Calculated properties

We ran r²SCAN + spin-orbit coupling on electrons as charge carriers in C6H8AgIN2 in P-1 and found that its Seebeck coefficient at 300 K (doping 1e+18 per cm³) is -630 μV/K, its Seebeck coefficient at 300 K (doping 1e+19 per cm³) is -432 μV/K, its Seebeck coefficient at 300 K (doping 1e+20 per cm³) is -235 μV/K and its Seebeck coefficient at 300 K (doping 1e+21 per cm³) is -62 μV/K.
When hole-type charge carriers in rhombohedral neodymium aluminate is calculated with HSE06, the Seebeck coefficient at 300 K (doping 1e+18 per cm³) is 704 μV/K, the Seebeck coefficient at 300 K (doping 1e+19 per cm³) is 506 μV/K, the Seebeck coefficient at 300 K (doping 1e+20 per cm³) is 311 μV/K and the Seebeck coefficient at 300 K (doping 1e+21 per cm³) is 138 μV/K.
We ran HSE06 + spin-orbit coupling on holes in SbSe2 in C2/m and found that its Seebeck coefficient at 300 K (doping 1e+18 per cm³) is 622 μV/K, its Seebeck coefficient at 300 K (doping 1e+19 per cm³) is 424 μV/K, its Seebeck coefficient at 300 K (doping 1e+20 per cm³) is 234 μV/K and its Seebeck coefficient at 300 K (doping 1e+21 per cm³) is 71 μV/K.
We ran r²SCAN + spin-orbit coupling on electrons as charge carriers in BiNbO4 (bismuth niobate) in I41/a and found that its Seebeck coefficient at 300 K (doping 1e+18 per cm³) is -743 μV/K, its Seebeck coefficient at 300 K (doping 1e+19 per cm³) is -545 μV/K, its Seebeck coefficient at 300 K (doping 1e+20 per cm³) is -347 μV/K and its Seebeck coefficient at 300 K (doping 1e+21 per cm³) is -152 μV/K.
When hole-type charge carriers in Sc4GeTe4 in C2/m is calculated with HSE06 + spin-orbit coupling, the Seebeck coefficient at 300 K (doping 1e+18 per cm³) is -21 μV/K, the Seebeck coefficient at 300 K (doping 1e+19 per cm³) is -20 μV/K, the Seebeck coefficient at 300 K (doping 1e+20 per cm³) is -10 μV/K and the Seebeck coefficient at 300 K (doping 1e+21 per cm³) is 12 μV/K.
When holes in AgBO2 in C2/c is calculated with HSE06 + spin-orbit coupling, the Seebeck coefficient at 300 K (doping 1e+18 per cm³) is 644 μV/K, the Seebeck coefficient at 300 K (doping 1e+19 per cm³) is 446 μV/K, the Seebeck coefficient at 300 K (doping 1e+20 per cm³) is 253 μV/K and the Seebeck coefficient at 300 K (doping 1e+21 per cm³) is 96 μV/K.
We ran HSE06 + spin-orbit coupling on hole-type charge carriers in HfZrO4 (HZO) in P4/nbm and found that its Seebeck coefficient at 300 K (doping 1e+18 per cm³) is 805 μV/K, its Seebeck coefficient at 300 K (doping 1e+19 per cm³) is 607 μV/K, its Seebeck coefficient at 300 K (doping 1e+20 per cm³) is 410 μV/K and its Seebeck coefficient at 300 K (doping 1e+21 per cm³) is 222 μV/K.
We ran r²SCAN + spin-orbit coupling on hole-type charge carriers in Li2Pd in P6/mmm (remark: The undoped crystal's own electrons and holes change the coefficient by 10 μV/K or more up to 10²¹ per cm³ at 300 K, up to 10²¹ at 600 K and up to 10²¹ at 900 K, and the second set's often at heavier doping and lower temperature too. Those values, of which some even have their sign reversed, hang on the overlap, and on giving electrons and holes the same relaxation time. HSE06 gives these bands no gap) and found that its Seebeck coefficient at 300 K (doping 1e+18 per cm³) is -3 μV/K, its Seebeck coefficient at 300 K (doping 1e+19 per cm³) is -3 μV/K, its Seebeck coefficient at 300 K (doping 1e+20 per cm³) is -3 μV/K and its Seebeck coefficient at 300 K (doping 1e+21 per cm³) is -4 μV/K.
We ran HSE06 + spin-orbit coupling on electrons as charge carriers in RhSbP in P21/c and found that its Seebeck coefficient at 300 K (doping 1e+18 per cm³) is -541 μV/K, its Seebeck coefficient at 300 K (doping 1e+19 per cm³) is -346 μV/K, its Seebeck coefficient at 300 K (doping 1e+20 per cm³) is -171 μV/K and its Seebeck coefficient at 300 K (doping 1e+21 per cm³) is -84 μV/K.
When hole-type charge carriers in YbZn2Sb2 in P-3m1 is calculated with r²SCAN + spin-orbit coupling (remark: The undoped crystal's own electrons and holes change the coefficient by 10 μV/K or more up to 10²¹ per cm³ at 300 K, up to 10²¹ at 600 K and up to 10²¹ at 900 K, and the second set's often at heavier doping and lower temperature too. Those values, of which some even have their sign reversed, hang on the overlap, and on giving electrons and holes the same relaxation time. r2SCAN can close a real gap), the Seebeck coefficient at 300 K (doping 1e+18 per cm³) is -46 μV/K, the Seebeck coefficient at 300 K (doping 1e+19 per cm³) is -46 μV/K, the Seebeck coefficient at 300 K (doping 1e+20 per cm³) is -47 μV/K and the Seebeck coefficient at 300 K (doping 1e+21 per cm³) is -56 μV/K.
We ran r²SCAN + spin-orbit coupling on electrons as charge carriers in SiO2 (silica) in Cmc21 and found that its Seebeck coefficient at 300 K (doping 1e+18 per cm³) is -428 μV/K, its Seebeck coefficient at 300 K (doping 1e+19 per cm³) is -235 μV/K and its Seebeck coefficient at 300 K (doping 1e+20 per cm³) is -81 μV/K.
We ran HSE06 + spin-orbit coupling on holes in RbScO2 in R-3m and found that its Seebeck coefficient at 300 K (doping 1e+18 per cm³) is 760 μV/K, its Seebeck coefficient at 300 K (doping 1e+19 per cm³) is 562 μV/K, its Seebeck coefficient at 300 K (doping 1e+20 per cm³) is 366 μV/K and its Seebeck coefficient at 300 K (doping 1e+21 per cm³) is 184 μV/K.